First-principles data

PBEsol on HSE06 geometries gives La on Hf's site next to interstitial H in HfZrO4 in Pc (polar orthorhombic phase, Hf and Zr in alternate (001) planes, charge -1, spin 1/2, about C1 symmetry, nucleus: Zr with 7 O at 2.03 to 2.30 Å, 3.53 Å from the atom with the most spin) (remark: hardly checked against measurements for such a metal; this charge is never the stable one; much of the isotropic part may be the PAW potential's error; the isotropic part is numerically unsure by about 3 MHz; the orbital term is left out, and may be large; the isotropic part lacks core polarization) an isotropic ⁹¹Zr hyperfine coupling a of -10.9 MHz.